compound; space group; functional; electron band mass [m_0]
triclinic C8H14CdCl2N6O2; P-1, triclinic; r2SCAN+rVV10; 4.60